DFT results

r²SCAN run on orthorhombic GeNi2Si(010) surface (Pmc21), 16.9 Å film finished: surface energy = 2.2 J/m2
HSE06 run on Ca3Pt4Ga2 (C2/m), (110) surface, 7.8 Å film (remark: doubtful: it includes the strain energy of another functional's geometry) finished: surface energy = 1.1 J/m2